With r2SCAN meta-GGA, we obtain for Cs2Li2Zn3Se5 in No. 8 a net spin moment of 0.00 Bohr magnetons per atom.
Calculations on LiInI2 in No. 140 with HSE06 hybrid DFT yield a calculated minimum direct energy gap of 1.30 eV, a D_calc of 4.66 g/cm³ and an energy above the convex hull of competing phases of 34 meV per atom.
Calculations on PbHgF6 in No. 148 with r2SCAN meta-GGA yield a net spin moment of 0.00 Bohr magnetons per atom.
With r2SCAN meta-GGA, we obtain for scheelite-type KTcO4 a net spin moment of 0.00 Bohr magnetons per atom.
Calculations on MnWI5 in No. 40 with r2SCAN+U yield an atomic volume of 46.6 Å³/atom.
With r2SCAN+rVV10, we obtain for TaWS in No. 129 a calculated band gap of 0.00 eV.
With r2SCAN+U, we obtain for ZnMnFeF6 in No. 102 a heat of formation of -2.69 eV/atom.
With GGA-PBE, we obtain for Ni2Zr3Ta2O13 in No. 8 an atomic volume of 13.4 Å³/atom.
Calculations on K2PdAs2 in No. 63 with r2SCAN meta-GGA yield an atomic volume of 26.8 Å³/atom.
With GGA-PBE, we obtain for LiH5TeO6 in No. 1 a heat of formation of -1.10 eV/atom.
Calculations on Al5CrO6(OH)6 in Cm with r2SCAN+U yield a heat of formation of -2.45 eV/atom.
Calculations on LuRuGe in Pnma with GGA-PBE yield a D_calc of 10.63 g/cm³, an energy above the convex hull of competing phases of 18 meV per atom, an atomisation energy per atom of 5.57 eV/atom and a DOS(E_F) of 0.82 per eV per atom.